Calculated properties

When amorphous Sb23Te77 is calculated with r2SCAN+rVV10 (remark: a learned potential made the glass), the harmonic cV at 100 K is 0.170 J g⁻¹ K⁻¹, the harmonic cV at 150 K is 0.184 J g⁻¹ K⁻¹, the harmonic cV at 200 K is 0.190 J g⁻¹ K⁻¹, the harmonic cV at 250 K is 0.192 J g⁻¹ K⁻¹, the harmonic cV at 300 K is 0.194 J g⁻¹ K⁻¹ and the harmonic cV at 400 K is 0.195 J g⁻¹ K⁻¹.
We ran r2SCAN+rVV10 on a-(SnO₂)₀.₄₃₇(ZnO)₀.₄₁₄(In₂O₃)₀.₁₄₉ (remark: a learned potential made the glass) and found that its harmonic cV at 500 K is 0.463 J g⁻¹ K⁻¹ and its harmonic cV at 600 K is 0.476 J g⁻¹ K⁻¹.
When amorphous Zr47Si29Y24 oxide is calculated with r2SCAN+rVV10 (remark: a learned potential made the glass), the harmonic cV at 100 K is 0.197 J g⁻¹ K⁻¹, the harmonic cV at 150 K is 0.306 J g⁻¹ K⁻¹, the harmonic cV at 200 K is 0.390 J g⁻¹ K⁻¹, the harmonic cV at 250 K is 0.454 J g⁻¹ K⁻¹, the harmonic cV at 300 K is 0.503 J g⁻¹ K⁻¹ and the harmonic cV at 400 K is 0.569 J g⁻¹ K⁻¹.
We ran r2SCAN+rVV10 on a-(B₂O₃)₀.₁₉(GeO₂)₀.₂₇₄(ZrO₂)₀.₂₇₄(SiO₂)₀.₂₆₂ (remark: a learned potential made the glass) and found that its harmonic cV at 100 K is 0.238 J g⁻¹ K⁻¹, its harmonic cV at 150 K is 0.352 J g⁻¹ K⁻¹, its harmonic cV at 200 K is 0.445 J g⁻¹ K⁻¹, its harmonic cV at 250 K is 0.521 J g⁻¹ K⁻¹, its harmonic cV at 300 K is 0.584 J g⁻¹ K⁻¹ and its harmonic cV at 400 K is 0.678 J g⁻¹ K⁻¹.